Computed values

crystal & symmetry & functional & result \\
\hline
CuAuO2 & R-3m, #166 & r2SCAN & mean Cu Bader volume 7.8 Å³; mean Au Bader volume 18.2 Å³; mean O Bader volume 10.4 Å³ \\
V3Sb4 & C2/m, #12 & r2SCAN & mean V Bader volume 12.6 Å³; mean Sb Bader volume 27.8 Å³ \\
Sc3RhIn3Sn2 & P-62m, #189 & r2SCAN & mean Sc Bader volume 13.2 Å³; mean Rh Bader volume 23.4 Å³; mean In Bader volume 22.6 Å³; mean Sn Bader volume 33.3 Å³ \\
Na2Sr2US6 & C2/m, #12 & r2SCAN+rVV10 & mean Na Bader volume 9.7 Å³; mean Sr Bader volume 18.8 Å³; mean U Bader volume 17.4 Å³; mean S Bader volume 35.0 Å³ \\